Simulation summary

According to r2SCAN, Li<sub>4</sub>CaP<sub>2</sub> (R-3m) has an enthalpy of formation of -0.98 eV/atom. At the r2SCAN level, NaAg3TiS4 (P-43m) shows a lowest q = 0 optical phonon frequency ν<sub>opt</sub> (minus sign if imaginary) of 34.45 cm-1, a mean electronic dielectric constant ε<sub>∞</sub> of 5.011, an orientationally averaged refractive index in the long-wavelength limit of 2.239 and a refractive index difference n<sub>e</sub> − n<sub>o</sub> of 0.000. At the HSE06 level, AlIn3N2PAs (P1) (-2% uniaxial strain along [001]) shows an a-axis lattice constant of 5.362 angstrom, a cell parameter along the b axis of 5.467 angstrom, a c-axis length of 6.238 angstrom, a ρ of 5.609 g cm⁻³, a mean NN distance of 2.136 angstrom and a shortest In–X distance (X in the first shell) of 2.187 angstrom. According to PBEsol, CaN<sub>6</sub> (Fddd) has a total (electronic + ionic) dielectric constant of 7.6. At the rVV10 level, LuHBr<sub>2</sub> (P6<sub>3</sub>/mmc) shows a cell volume per atom of 21.4 Å3/atom. According to HSE06, Ba<sub>3</sub>Hf<sub>2</sub>PbO<sub>9</sub> (P-3m1) has a cell volume per atom of 14.7 Å3/atom. At the r2SCAN level, SrCaTe<sub>2</sub> (P4/mmm) shows a calculated band gap E<sub>g</sub> of 2.06 eV. At the PET-OMAD-S (machine-learned potential) level, LaCu<sub>4</sub>Ga (Cmmm) shows a lowest q = 0 optical phonon frequency ν<sub>opt</sub> (minus sign if imaginary) of 48.89 cm-1. At the r2SCAN+D3(BJ) level, Al<sub>4</sub>Se<sub>3</sub>S<sub>3</sub> (Cm) (uniaxial [001] strain of +1%) shows an a-axis lattice constant of 19.34 angstrom, a cell parameter along the b axis of 3.644 angstrom, a c-axis length of 6.368 angstrom, a ρ of 3.446 g cm⁻³, a mean NN distance of 2.323 angstrom and a shortest S–X distance (X in the first shell) of 2.200 angstrom. According to WC, A15 Nb<sub>3</sub>Ir has a density of states within about 0.4 eV of the Fermi energy of 0.777 states/eV per atom. According to vdW-DF3-opt2, Cd<sub>3</sub>S<sub>2</sub>Se (Immm) has a calculated band gap E<sub>g</sub> of 0.00 eV. According to PET-MAD-S 1.6 (machine-learned potential), Ba4N2HI (R-3m) (+1.5% uniaxial strain along [0001]) has a cell volume per atom of 28.0 Å3/atom. According to HSE06, GaBF<sub>4</sub> (I-42m) has an enthalpy of formation of -2.59 eV/atom. According to PBEsol, InGaSTe<sub>2</sub> (Cc) ((001) biaxial strain, ε = -1.5%) (remark: doubtful) has a total (electronic + ionic) dielectric constant of 13.7. According to HSE06, CsCdTlCl<sub>6</sub> (P312) has an a-axis lattice constant of 6.857 angstrom, a c-axis length of 7.797 angstrom, a ρ of 3.464 g cm⁻³ and a mean NN distance of 2.710 angstrom. At the PBEsol level, InAlN<sub>2</sub> (R-3m) ((0001) biaxial strain, ε = +1.2%) shows a strain energy E<sub>s</sub> of 4.344 meV/atom and an average in-plane stress (tensile positive) of 5.794 GPa.